Simulation summary

m-HfO2(-111) fluorinated to 18.3 F per nm², reaction Hf(hfac)3* + F* + Hhfac(g) → Hf(hfac)4* + HF(g) at a top Hf atom (originally bonded to already come out onto the surface, 6.3 Å from its site, and has 6 F), on a reconstructed surface, cell area 1.31 nm²
functional: ωB97M-V//r2SCAN+rVV10
remark: not checked against measurements; crowded by its periodic images; the surface has many rebuilt forms, and lower ones may exist; the surface is metastable, as it has a lower form
reaction energy of ligand uptake: 0.18 eV

N vacancy near the heterointerface of Al0.25Ga0.75N grown pseudomorphically on GaN(0001), 3.6 Å into the GaN from interface 2, the N face, (000-1), of GaN against Al0.25Ga0.75N, at a site bonded to 4 Ga, Fermi level at the VBM of GaN, against N2 molecules
functional: HISS
remark: one site in one model; not checked against measurements
ΔEf, charge state +3: -0.68 eV
ΔEf, charge state +2: 0.26 eV
ΔEf, charge state +1: 1.11 eV
ΔEf, charge state 0: 4.69 eV
ΔEf, charge state -1: 8.33 eV

tetragonal P42/nmc phase of Hf0.5Zr0.5O2 with P substituting on 12.5% of the cation sublattice, charge-balanced by vacancies on 3.12% of the cation sites, fully relaxed, single Zr14Hf13P4O64 SQS
functional: r²SCAN
remark: not checked against measurements; the tetragonal cell is distorted, and is tetragonal only on average
average high-frequency dielectric constant ε∞: 4.52

C in Fd-3m, interstitial Li, charge -1, no free-carrier scattering, 1e20 defects/cm³
functional: PBEsol (partly with r2SCAN force constants) + T-matrix and Boltzmann transport
remark: the same calculation in r2SCAN missed its lab check on dopants that give free carriers; from a small supercell, whose images affect the defect strongly
lattice thermal conductivity suppression (1 − κL/κL,0) at 300 K: 63 %
excess thermal resistivity at 300 K: 0.73 m K/kW

4H-SiC(0001):H (1 H per top Si), band of the Si-H stretch of SiH bonded to three C (the lower in wavenumber of 2 such; 2 modes per cell) at the reacting site after the step Si-H* + HfCl4 → Si-HfCl3* + HCl, computational cell 1.0 nm² in area
functional: PBEsol
remark: not checked against measurements; the product may have lower forms; rough, from few k-points
in-plane infrared intensity Ix + Iy per cell: 520 km/mol

VSi2 in P6222, Ti on V's site
functional: r2SCAN + defect scattering theory
remark: not checked against measurements; only the initial slope, as a whole at.% may add far less
orientationally averaged specific residual resistivity (dilute limit): 21.2 μΩ cm per at.%
a-axis residual resistivity per atomic percent in the dilute limit: 27.7 μΩ cm per at.%
specific residual resistivity along the c axis (dilute limit): 8.23 μΩ cm per at.%

gas-phase reaction Fe(CO)4(PEt3) → Fe(CO)3(PEt3) + CO
functional: PBE0-D3(BJ)
remark: this method missed its lab check; the functionals disagree widely; a ground state's spin is unsure
bond strength as the dissociation enthalpy at T = 298 K: 179.4 kJ/mol
ΔS of reaction at T = 298 K and p = 1 bar: 206 J/(mol K)

the reaction CCCCC* → CCCC* + C* on Al/Rh-terminated RhAl(110)
functional: harmonic transition-state theory on rev-vdW-DF2
remark: this method missed its lab check on barriers
log10 kf(200 °C) in s⁻¹: -10.1
log10 kf(300 °C) in s⁻¹: -6.2
log10 kf(400 °C) in s⁻¹: -3.4
log10 of the site-normalized backward rate constant in s⁻¹ at unit coverages, 300 °C: 2.3

amorphous In-Ga-Zn oxide (In:Ga:Zn = 3:1:2), O atom (bonded to 2 In and 2 Zn; 3.56 Å from the defect) at an O vacancy holding two H (charge +2; as one H on metal and a hydroxyl; the missing O was bonded to 2 In and 1 Ga; nearest metals In at 2.1 Å, In at 2.4 Å, Ga at 2.4 Å, Ga at 3.2 Å and Zn at 3.5 Å)
functional: HSE06 on r2SCAN geometries
remark: such values missed their lab check; a learned potential made the glass; the sign means little, as η is near 1
electric quadrupole coupling constant C_Q of the O-17 nucleus: -3.16 MHz

o-HfO2 in #29, Ar interstitial
functional: r²SCAN
remark: the guest may have taken a host atom's site
argon Bader net charge at a total defect charge of +3: -0.02 e
argon Bader net charge at a total defect charge of +2: -0.03 e

amorphous In-Ga-Zn oxide (In:Ga:Zn = 1:4:1), O atom (bonded to 3 Ga at 1.84 to 1.98 Å), defect-free, quenched sample 1
functional: r²SCAN
remark: such values missed their lab check; a learned potential made the glass
electric quadrupole coupling constant C_Q of the O-17 nucleus: 6.16 MHz
EFG asymmetry parameter η: 0.31

(221)[1-10] Σ9 symmetric tilt grain boundary in fcc silver
functional: PBEsol
remark: not checked against measurements
separation work: 1.69 J/m2

amorphous Si3N4 with 4.3×10¹⁴ cm⁻² NH2 and 4.3×10¹⁴ cm⁻² NH, reaction N-H* + Hf(NEtMe)4 → N-Hf(NEtMe)3* + HNEtMe (Hf(NEtMe)4 = tetrakis(ethylmethylamido)hafnium), at a gas pressure of 10 Pa, in a 2.33 nm² simulation cell
functional: transition-state theory on rev-vdW-DF2//r2SCAN+rVV10
remark: this method missed its lab check on sticking probabilities; its edge-sharing tetrahedra may be unusually reactive; one patch of a glass that a learned potential made; the slab has a lower form
Arrhenius activation energy Ea with the adsorbed state as initial state, T = 250 °C: 0.32 eV
log10 of the rate constant from the adsorbed state in s⁻¹ at 250 °C: 9.4
log10(k_−1/s⁻¹) for the reverse step at 250 °C: 9.7
log10 of the reactive uptake coefficient at 250 °C: -3.5

amorphous InGaZnO4 (cooled at 270 K/ps), Zn atom (bonded to 5 O; to 4 O without the defect; 2.71 Å from the defect) at interstitial H (charge +1; as a hydroxyl; nearest metals Zn at 2.6 Å, Ga at 2.7 Å, In at 2.7 Å, Zn at 2.7 Å and Zn at 2.8 Å)
functional: r²SCAN
remark: such values missed their lab check; a learned potential made the glass
⁶⁷Zn NMR quadrupolar coupling parameter C_Q: 22.8 MHz
EFG asymmetry parameter η: 0.81

polar Pca2₁ HfO2 with cation-site fractions of 6.25% Sc and 6.25% Ta, zero stress, single Hf28Sc2Ta2O64 SQS, homogeneous polarization switching via Pbcm, O ions crossing the cation planes
functional: r2SCAN+rVV10
remark: this method missed its lab check; real films switch at far lower fields
ideal coercive field from the steepest point of the switching energy profile, forward: 17.4 MV/cm
intrinsic coercive field for backward switching, from the steepest slope of the energy path: 17.4 MV/cm

initially bare Si(100), with buckled dimers (p(2×2)), then modified (added F: 8.5 per nm²), recoil ejection of SiF2 from the surface, kick along the outward normal to the group SiF2 as a whole, which has 2 Si-Si bonds to the surface and whose Si lies 1.49 Å below the highest atom, 1.18 nm² cell at 0 K
functional: r²SCAN
remark: this method missed its lab check on differences between elements' cohesive energies
E_removal (neutral SiF2 to infinite separation, unrelaxed): 3.44 eV